{"formula": "Cs3Gd(PO4)2", "sg": "P21", "case": "155Gd Mössbauer spectrum", "xc": "r²SCAN", "mean isomer shift against a source in SmPd3 [mm/s]": 0.54}